delta-Al3Pd2 (P-3m1, #164)
functional: HSE06
ΔEf: -0.92 eV atom⁻¹